a-Al2O3 on a-In3GaZn2O8, Al atom (bonded to 5 O at 1.85 to 1.93 Å; 2.3 Å from the defect's centre; 0.7 Å into the amorphous Al2O3 from the interface) at an O vacancy (charge 0; 0.4 Å into the amorphous Al2O3 from the interface) in a stack
functional: HSE06
remark: one small model of the interface
ground-state Al partial charge from intrinsic atomic orbitals: 1.19 e

Al2O3/GaN(0001), Al atom (bonded to 4 O at 1.74 to 1.80 Å; 2.5 Å from the defect's centre; 1.6 Å into the amorphous Al2O3 from the interface at the N face (000-1) of GaN) at an N vacancy (charge +3; 0.9 Å into the GaN from the interface at the N face (000-1) of GaN) in a stack
functional: HSE06
remark: one small model of the interface; the glass has partly ordered
ground-state Al partial charge from intrinsic atomic orbitals: 1.35 e